First-principles data

[DFT (PBEsol)] MgZnSe2 in R-3m (remark: without LO-TO splitting): maximum zone-center phonon frequency (no LO-TO splitting) = 269 cm^-1
[PBE+D3(BJ)] zinc-blende gallium monophosphide in F-43m: theoretical band gap = 1.68 eV [measured: band gap 2.26 eV (zinc blende, indirect)]
[r2SCAN meta-GGA] famatinite Cu3S4Sb in I-42m, at 8 GPa: DOS near EF (about ±0.2 eV) = 0.076 states/eV per atom
[DFT (PBEsol)] CHfSiZr in P4/mmm: formation enthalpy = -0.44 eV atom⁻¹